DFT-r2SCAN gives SrTiIr (P4/nmm) an absorptive part of the interband relative permittivity at 3 eV of 8.7 and an absorptive part of the interband relative permittivity at 5 eV of 9.0.
DFT-r2SCAN predicts that ZrGaSn (Cmcm) has an absorptive part of the interband relative permittivity at 0.5 eV of 27, an absorptive part of the interband relative permittivity at 0.75 eV of 19, an absorptive part of the interband relative permittivity at 1 eV of 20, an absorptive part of the interband relative permittivity at 1.25 eV of 21, an absorptive part of the interband relative permittivity at 1.5 eV of 23 and an absorptive part of the interband relative permittivity at 2 eV of 27.
DFT-r2SCAN predicts that AgSn (Cmcm) has an absorptive part of the interband relative permittivity at 3 eV of 9.8 and an absorptive part of the interband relative permittivity at 5 eV of 3.3.
DFT-r2SCAN gives Cu5In (C2/m) an absorptive part of the interband relative permittivity at 3 eV of 10 and an absorptive part of the interband relative permittivity at 5 eV of 6.1.
DFT-r2SCAN predicts that CaNiIn4 (Pmma) has an absorptive part of the interband relative permittivity at 0.5 eV of 39, an absorptive part of the interband relative permittivity at 0.75 eV of 35, an absorptive part of the interband relative permittivity at 1 eV of 36, an absorptive part of the interband relative permittivity at 1.25 eV of 52, an absorptive part of the interband relative permittivity at 1.5 eV of 53 and an absorptive part of the interband relative permittivity at 2 eV of 27.
DFT-r2SCAN gives Ru2AlSb (Fm-3m) an absorptive part of the interband relative permittivity at 3 eV of 14 and an absorptive part of the interband relative permittivity at 5 eV of 6.2.
DFT-r2SCAN gives Mg4IrAg (C2/m) an absorptive part of the interband relative permittivity at 3 eV of 14 and an absorptive part of the interband relative permittivity at 5 eV of 3.6.
DFT-r2SCAN gives Pd3CuZn4 (P4/mmm) an absorptive part of the interband relative permittivity at 0.5 eV of 65, an absorptive part of the interband relative permittivity at 0.75 eV of 51, an absorptive part of the interband relative permittivity at 1 eV of 26, an absorptive part of the interband relative permittivity at 1.25 eV of 18, an absorptive part of the interband relative permittivity at 1.5 eV of 12 and an absorptive part of the interband relative permittivity at 2 eV of 7.3.
DFT-r2SCAN gives Ca3Au9Sb2 (Immm) an absorptive part of the interband relative permittivity at 3 eV of 7.7 and an absorptive part of the interband relative permittivity at 5 eV of 5.7.
DFT-r2SCAN gives V6GeSi (Pm-3) an absorptive part of the interband relative permittivity at 0.5 eV of 76, an absorptive part of the interband relative permittivity at 0.75 eV of 47, an absorptive part of the interband relative permittivity at 1 eV of 40, an absorptive part of the interband relative permittivity at 1.25 eV of 45, an absorptive part of the interband relative permittivity at 1.5 eV of 33 and an absorptive part of the interband relative permittivity at 2 eV of 32.
DFT-r2SCAN gives A15 Mo3Al (Pm-3n) an absorptive part of the interband relative permittivity at 3 eV of 25 and an absorptive part of the interband relative permittivity at 5 eV of 13.
DFT-r2SCAN gives ScRuPdAl (Pmmm) an absorptive part of the interband relative permittivity at 0.5 eV of 52, an absorptive part of the interband relative permittivity at 0.75 eV of 42, an absorptive part of the interband relative permittivity at 1 eV of 31, an absorptive part of the interband relative permittivity at 1.25 eV of 26, an absorptive part of the interband relative permittivity at 1.5 eV of 27 and an absorptive part of the interband relative permittivity at 2 eV of 21.
DFT-r2SCAN gives Ca7Pd3 (P63mc) an absorptive part of the interband relative permittivity at 0.5 eV of 65, an absorptive part of the interband relative permittivity at 0.75 eV of 45, an absorptive part of the interband relative permittivity at 1 eV of 36, an absorptive part of the interband relative permittivity at 1.25 eV of 26, an absorptive part of the interband relative permittivity at 1.5 eV of 17 and an absorptive part of the interband relative permittivity at 2 eV of 7.3.
DFT-r2SCAN gives Hf2Ni (I4/mcm) an absorptive part of the interband relative permittivity at 3 eV of 12 and an absorptive part of the interband relative permittivity at 5 eV of 6.4.
DFT-r2SCAN gives YRuZn2 (Pnma) an absorptive part of the interband relative permittivity at 3 eV of 15 and an absorptive part of the interband relative permittivity at 5 eV of 6.0.
DFT-r2SCAN gives Sr2Ni12P7 (P-6) an absorptive part of the interband relative permittivity at 3 eV of 8.0 and an absorptive part of the interband relative permittivity at 5 eV of 6.6.
DFT-r2SCAN predicts that W3Rh3Pt2 (Pmmm) has an absorptive part of the interband relative permittivity at 0.5 eV of 101, an absorptive part of the interband relative permittivity at 0.75 eV of 93, an absorptive part of the interband relative permittivity at 1 eV of 85, an absorptive part of the interband relative permittivity at 1.25 eV of 59, an absorptive part of the interband relative permittivity at 1.5 eV of 48 and an absorptive part of the interband relative permittivity at 2 eV of 40.
DFT-r2SCAN predicts that Y6Zn23P (Fm-3m) has an absorptive part of the interband relative permittivity at 0.5 eV of 72, an absorptive part of the interband relative permittivity at 0.75 eV of 44, an absorptive part of the interband relative permittivity at 1 eV of 51, an absorptive part of the interband relative permittivity at 1.25 eV of 43, an absorptive part of the interband relative permittivity at 1.5 eV of 28 and an absorptive part of the interband relative permittivity at 2 eV of 26.
DFT-r2SCAN gives LaAg2In3 (Immm) an absorptive part of the interband relative permittivity at 0.5 eV of 83, an absorptive part of the interband relative permittivity at 0.75 eV of 59, an absorptive part of the interband relative permittivity at 1 eV of 49, an absorptive part of the interband relative permittivity at 1.25 eV of 46, an absorptive part of the interband relative permittivity at 1.5 eV of 37 and an absorptive part of the interband relative permittivity at 2 eV of 20.
DFT-r2SCAN gives Zr3Zn2Al (P4/mmm) an absorptive part of the interband relative permittivity at 3 eV of 15 and an absorptive part of the interband relative permittivity at 5 eV of 8.9.
r2SCAN+rVV10 gives Au2S (P4/nmm) an absorptive part of the interband relative permittivity at 3 eV of 8.2 and an absorptive part of the interband relative permittivity at 5 eV of 9.9.
DFT-r2SCAN predicts that Zr3Ag2Zn4 (P-3m1) has an absorptive part of the interband relative permittivity at 0.5 eV of 59, an absorptive part of the interband relative permittivity at 0.75 eV of 46, an absorptive part of the interband relative permittivity at 1 eV of 36, an absorptive part of the interband relative permittivity at 1.25 eV of 35, an absorptive part of the interband relative permittivity at 1.5 eV of 27 and an absorptive part of the interband relative permittivity at 2 eV of 20.
DFT-r2SCAN gives Sc3RuB7 (Cmcm) an absorptive part of the interband relative permittivity at 0.5 eV of 18, an absorptive part of the interband relative permittivity at 0.75 eV of 29, an absorptive part of the interband relative permittivity at 1 eV of 27, an absorptive part of the interband relative permittivity at 1.25 eV of 21, an absorptive part of the interband relative permittivity at 1.5 eV of 19 and an absorptive part of the interband relative permittivity at 2 eV of 15.
DFT-r2SCAN gives Rh2SiSb (Pmc2_1) an absorptive part of the interband relative permittivity at 3 eV of 16 and an absorptive part of the interband relative permittivity at 5 eV of 12.
DFT-r2SCAN predicts that Ca2IrPtGe4 (Amm2) has an absorptive part of the interband relative permittivity at 3 eV of 11 and an absorptive part of the interband relative permittivity at 5 eV of 7.9.
DFT-r2SCAN predicts that Sc2CrGaC (P4/mmm) has an absorptive part of the interband relative permittivity at 3 eV of 16 and an absorptive part of the interband relative permittivity at 5 eV of 8.2.
r2SCAN+rVV10 gives PtAlSe4 (P2/m) an absorptive part of the interband relative permittivity at 3 eV of 9.4 and an absorptive part of the interband relative permittivity at 5 eV of 5.1.
DFT-r2SCAN predicts that BaSrIn2 (Fm-3m) has an absorptive part of the interband relative permittivity at 0.5 eV of 53, an absorptive part of the interband relative permittivity at 0.75 eV of 21, an absorptive part of the interband relative permittivity at 1 eV of 15, an absorptive part of the interband relative permittivity at 1.25 eV of 17, an absorptive part of the interband relative permittivity at 1.5 eV of 17 and an absorptive part of the interband relative permittivity at 2 eV of 15.
DFT-r2SCAN gives SrY3Mg4 (P4/mmm) an absorptive part of the interband relative permittivity at 3 eV of 8.0 and an absorptive part of the interband relative permittivity at 5 eV of 3.9.
DFT-r2SCAN gives cubic double perovskite Ba2CaReO6 an absorptive part of the interband relative permittivity at 0.5 eV of 1.3, an absorptive part of the interband relative permittivity at 0.75 eV of 0.20, an absorptive part of the interband relative permittivity at 1 eV of 0.02, an absorptive part of the interband relative permittivity at 1.25 eV of 0.00, an absorptive part of the interband relative permittivity at 1.5 eV of 0.00 and an absorptive part of the interband relative permittivity at 2 eV of 0.00.
DFT-r2SCAN gives Sc2Ni2Ga (Cmmm) an absorptive part of the interband relative permittivity at 3 eV of 13 and an absorptive part of the interband relative permittivity at 5 eV of 7.9.
DFT-r2SCAN gives Ti2Pd8P (Immm) an absorptive part of the interband relative permittivity at 3 eV of 21 and an absorptive part of the interband relative permittivity at 5 eV of 7.8.